Computed values

At the GW (G₀W₀@r²SCAN) level, alpha-manganese(II) telluride shows a computed minimum direct band gap of 1.93 eV, a computed fundamental gap including spin–orbit effects of 0.98 eV, a quasiparticle renormalization factor Z at the VBM of 0.73 and a quasiparticle weight at the conduction band minimum of 0.74. Measurements on MnTe (P63/mmc) find a smallest direct gap of 1.3 eV (NiAs type, approximate) and an optical gap of 1.3 eV (NiAs type, bulk, p-d transition).
At the HSE06 hybrid DFT level, K2LiBP2O8 (P21/c) shows a computed minimum direct band gap of 7.37 eV and a computed fundamental gap including spin–orbit effects of 7.35 eV.
According to HSE06 hybrid DFT, C₁₄H₁₅NO₂ (Aea2, #41) has a computed minimum direct band gap of 3.38 eV and a computed fundamental gap including spin–orbit effects of 3.38 eV.
According to HSE06 hybrid DFT, MgBa₃Ge₂O₈ (P3̄m1, #164) has a computed minimum direct band gap of 5.96 eV and a computed fundamental gap including spin–orbit effects of 5.83 eV.